Calculated properties

Compound	System	Theory	Zinc–oxygen separation along the bond to the leaving group [Å]
aqueous Zn(OH)(H2O)2-OGa(OH)2(H2O)	before any attack on the bond shown by the dash	B3LYP-D4/C-PCM	2.011